{"compound": "InGaPSb", "space_group": "Pmm2", "system": "-2.4% biaxial strain in the (001) plane", "method": "CHGNet 0.3.0 (machine-learned potential)", "remark": "doubtful: it relaxed to a cell whose proportions differ from the given one's by over 8%; without LO-TO splitting", "highest Γ-point phonon frequency [cm-1]": 220}